Simulation summary

monoclinic AgC$_3$O$_5$N$_5$ [No. 14]
functional: r2SCAN
elastic stiffness constant C$_{44}$: 7.2 GPa
elastic stiffness constant C$_{55}$: 12.3 GPa
elastic stiffness constant C$_{66}$: 8.8 GPa
elastic stiffness constant C$_{15}$: 5.9 GPa
elastic stiffness constant C$_{25}$: 2.6 GPa
elastic stiffness constant C$_{35}$: 0.5 GPa